First-principles data

RPBE//r²SCAN+rVV10 gives the etch step *InF + *O + HF(g) + H2O(g) → *InF-F + *O-H + H2O(g) (HF splitting its H-F bond over InF and O, with H2O as the proton's relay) on fluorinated (111)-oriented bixbyite In2O3 surface with 3.4 × 10¹⁴ bridging F atoms/cm² (at a site with one In that starts bonded to O at 2.15, O at 2.16, O at 2.20, O at 2.25, O at 2.27 and F at 2.28 Å, 1.78 nm² cell) (remark: not checked against measurements) a co-adsorption energy of the two reactant molecules (negative if bound) of -1.11 eV.
HSE06 on r²SCAN+rVV10 geometries gives Hf0.5Zr0.5O2, tetragonal, S.G. P42/nmc, cation sites 12.5% Gd and 12.5% Nb (relaxed lattice parameters and positions (zero stress), one Hf12Zr12Gd4Nb4O64 SQS, no configurational averaging) (remark: not checked against measurements; 4f levels left out) a calculated VBM–CBM gap (counting any defect levels) of 4.82 eV.
PBE0-D3(BJ) on r²SCAN+rVV10 geometries predicts that the reaction Si-H + HF → Si-F + H2 of one molecule with one Si-H bond in amorphous silicon nitride with 20 at.% incorporated H (SiN:H, simulated as Si44N62H26) (at the bond with the lowest TS energy found) (remark: barely checked against measurements; the glass is a bond-switching model; probably about 0.2 eV too low, to judge by coupled cluster on molecules) has a ΔE‡ relative to the molecule's lowest minimum beside the bond of 1.37 eV.
ωB97M-V//ωB97X-D3(BJ) gives the gas-phase ion-pair formation e⁻ + Sn(iPr)(NMe2) → Sn(iPr)⁺ + NMe2⁻ + e⁻ (remark: not checked against measurements) a reaction threshold energy from thermochemistry at 0 K of 8.77 eV.
HSE06 predicts that N-vacancy defect near the interface between Si4O5N2 and Si(001) (within a-Si4O5N2, 4.1 Å beyond interface 1, first shell of 3 Si) (remark: one site in one model; the defect moves or rebonds away from this site) has a total spin moment in charge state +1 of 0.00 μB and a R_min(Si-Si) across the vacancy (charge +1) of 2.88 Å.
r²SCAN+rVV10 gives GaN constrained to the flat-layered hexagonal structure with Sc (25% of total cations) segregated to every second cation layer along [0001] (no external stress, supercell composition Ga36Sc12N48) an average Bader charge of Ga of 1.68 e, an average Bader charge of Sc of 1.90 e and an average Bader charge of N of -1.74 e.
r²SCAN predicts that the Cu–vacancy pair in α-Ti (in the lowest-lying minimum on its diffusion path) has a solute local moment of 0.0 μB and a total magnetization change on defect formation of 0.5 μB.
harmonic transition-state theory on optB88-vdW//rev-vdW-DF2 gives the reaction Rh(acac)(CO)2* → Rh(acac)(CO)* + CO* on Rh(111) precovered with 1.3 acac per nm² (1.57 nm² cell, acac: acetylacetonate) (remark: the same calculation in rev-vdW-DF2 missed its lab check on clean surfaces' barriers; may be too fast, as any rise to the separated fragments isn't counted) a log10 kf(200 °C) in s⁻¹ of 9.5, a log10 kf(300 °C) in s⁻¹ of 10.2, a log10 kf(400 °C) in s⁻¹ of 10.8 and a log10 of the unblocked reaction probability per gas-surface encounter at 300 °C (no blocking by the layer) of 0.0.
r²SCAN+rVV10 predicts that tetragonal (P4mm) BaTiO3(001) sandwiched between SrO-terminated SrRuO3(001) electrodes under short-circuit conditions (17 cation planes thick, ending in TiO2, cubic perovskite SrRuO3 strained to fit the film, abrupt single-domain model, with Al in place of all the outermost cations at its top interface, polarized toward the top interface) (remark: the same calculation in HSE06 missed its lab check; sensitive to spin) has an n-type Schottky barrier with polarisation pointing away from the interface of 1.30 eV, an electron injection barrier at the electrode to which the polarization points of 1.34 eV, a hole injection barrier at the electrode from which the polarization points away of 0.92 eV and a Schottky barrier for holes ΦBp (P toward the contact) of 0.89 eV.
ωB97M-V//ωB97X-D3(BJ) predicts that gaseous WBr (name: tungsten monobromide) (remark: not checked against measurements; includes a large, rough spin-orbit shift; a ground state's spin is unsure) has an EA_ad of 1.74 eV and a first VDE of the corresponding monoanion of 1.80 eV.
transition-state theory on rev-vdW-DF2//r²SCAN+rVV10 predicts that the reaction N-H* + HfCl4 → N-HfCl3* + HCl at a full inhibitor layer of acetic acid (bound by AcOH + NH2* → C2H3O2* + NH3; 4.3 per nm²) on amorphous Si3N4, surface groups: 4.3 NH2/nm² + 4.3 NH/nm² (lateral cell area 1.16 nm², under 10 Pa of gas) (remark: not checked against measurements; its edge-sharing tetrahedra may be unusually reactive; one patch of a glass that a learned potential made; the slab has a lower form; with estimated vibrations) has an Arrhenius parameter Ea for the rate constant from the adsorbed state at 250 °C of 2.07 eV, a common logarithm of the forward reaction rate coefficient (per second, from the adsorbed state) at 250 °C of -6.9 and a log10 of the reaction probability per impingement at T = 250 °C of -10.3.
PBEsol gives substitutional Ru in Co [Fm-3m, no. 225] (remark: the same calculation in RPBE missed its lab check) a V_rel of 4.1 Å3, a dE_f/dε for biaxial strain in the (111) plane, tension positive of -89 meV/% and a dE_f/dε (uniaxial stress ∥ [100], tensile ε > 0) of -17 meV/%.
B2GP-PLYP-D3(BJ)//ωB97X-D3(BJ) predicts that Cl atom elimination from HfCl3(NH2) upon gas-phase electron capture to leave the HfCl2(NH2)⁻ anion (remark: not checked against measurements) has a reaction threshold energy from thermochemistry at 0 K of 4.33 eV.
RPBE//rev-vdW-DF2 gives CH2NH2(a) → CH2(a) + NH2(a) on the ruthenium (10-15) surface (remark: not checked against measurements) a reaction energy E_rxn, non-interacting separate adsorbates of -0.54 eV.
HSE06 (partly with r²SCAN force constants) + T-matrix and Boltzmann transport predicts that O-site F in tetragonal GeO2 (defect charge +1, concentration 1e20 cm⁻³, carrier-phonon scattering not included) (remark: the same calculation in r2SCAN missed its lab check on dopants that give free carriers) has an average inverse relaxation time for phonon-defect scattering at 1.5 THz (mass term only) of 0.00025 ns⁻¹, an average inverse relaxation time for phonon-defect scattering at 2 THz (mass term only) of 0.00078 ns⁻¹, an average inverse relaxation time for phonon-defect scattering at 3 THz (mass term only) of 0.0037 ns⁻¹, an average inverse relaxation time for phonon-defect scattering at 4 THz (mass term only) of 0.010 ns⁻¹, an average inverse relaxation time for phonon-defect scattering at 6 THz (mass term only) of 0.084 ns⁻¹ and an average inverse relaxation time for phonon-defect scattering at 8 THz (mass term only) of 0.76 ns⁻¹.
harmonic transition-state theory on rev-vdW-DF2 gives Al(CH3)3(a) → Al(CH3)2(a) + CH3(a) on the molybdenum (111) surface (remark: this method missed its lab check on barriers) a log10 kf(200 °C) in s⁻¹ of 8.2, a log10 kf(300 °C) in s⁻¹ of 9.0, a log10 kf(400 °C) in s⁻¹ of 9.6, a log10 of the reverse reaction rate per site in s⁻¹ at unit coverages and 300 °C of 8.7 and a log10 of the reactive sticking coefficient at 300 °C of 0.0.
RPBE//r²SCAN+rVV10 predicts that the reaction Ta(NMe2)5 → C10H29N5Ta* + H* (by C-H scission; Ta(NMe2)5 = pentakis(dimethylamido)tantalum) on pristine Cu(111) (0.88 nm² surface unit cell) (remark: not checked against measurements) has an energy of the adsorbed products relative to the separated reactants of 1.58 eV.
r²SCAN gives an In atom (bonded to 4 O at 2.04 to 2.16 Å) in amorphous In-Ga-Zn oxide (In:Ga:Zn = 2:1:1) (defect-free, quenched sample 3) (remark: such values missed their lab check, which had only other elements; a learned potential made the glass; the sign means little, as η is near 1) a ¹¹⁵In nuclear quadrupole coupling constant (C_Q) of -260 MHz and an EFG asymmetry parameter η of 0.96.
ωB97X-D3(BJ) gives gaseous Ni(NH2)⁺ (triplet, cation of: amidonickel) an ω_harm (mode 1 of 6, numbered by increasing wavenumber) of 579 cm^-1, an ω_harm (mode 2 of 6, numbered by increasing wavenumber) of 634 cm^-1, an ω_harm (mode 3 of 6, numbered by increasing wavenumber) of 652 cm^-1, an ω_harm (mode 4 of 6, numbered by increasing wavenumber) of 1579 cm^-1, an ω_harm (mode 5 of 6, numbered by increasing wavenumber) of 3501 cm^-1 and an ω_harm (mode 6 of 6, numbered by increasing wavenumber) of 3590 cm^-1.
optB88-vdW//rev-vdW-DF2 gives HN(CH3)2 adsorbed on δ-Ni2Si(100) (b < a < c setting) with Ni termination (remark: the same calculation in rev-vdW-DF2 missed its lab check on binding energies) a harmonic-oscillator adsorption free energy at 10 Pa, 200 °C of -0.27 eV, a harmonic-oscillator adsorption free energy at 10 Pa, 300 °C of -0.02 eV and a harmonic-oscillator adsorption free energy at 10 Pa, 400 °C of 0.23 eV.
optB88-vdW//rev-vdW-DF2 predicts that the reaction Al(CH3CH(CH2)CH3)(EtCp)* → Al(CH3CH(CH2)CH3)* + (EtCp)* on Al/Co-terminated CoAl(110) (remark: this method puts whole depositions too far uphill; the program warned about an electronic state) has a reaction energy E_rxn, non-interacting separate adsorbates of 0.00 eV.
HSE06+rVV10 on r²SCAN+rVV10 geometries gives one Ag atom on free-standing monolayer 1H-MoS2 with two S vacancies, one in each face and as close as they can be, at 2% biaxial tension (remark: the same calculation in r2SCAN+rVV10 missed its lab check) an E_sheet + E_free atom − E_sheet+atom at the most stable site of 2.86 eV, a saddle-point energy for permeation relative to the free atom of -0.34 eV, an energy relative to an adatom on the pristine sheet at its deepest site of -2.00 eV and a transition-state energy for passing through the sheet, relative to an adatom on the pristine sheet of 0.52 eV.
ωB97M-V/SMD//B3LYP-D4 with no outer waters gives [Cu(C2H3N3)(H2O)2]+ in aqueous media (distorted T-shaped, singlet, ligand bound by 1 ring N, protonated at ring N; ligand, in any protonation state: 1,2,4-triazole) a WBI(Cu–N_ring) of 0.26, a smallest Cu–O(water) Wiberg bond index (WBI) of 0.06 and a Cu–H₂O Wiberg bond order (highest value) of 0.16.
B2GP-PLYP-D3(BJ)//ωB97X-D3(BJ) predicts that the gas-phase dissociative electron attachment e⁻ + HfMeCl → HfCl⁻ + CH3 (remark: not checked against measurements) has a reaction threshold energy from thermochemistry at 0 K of 2.70 eV.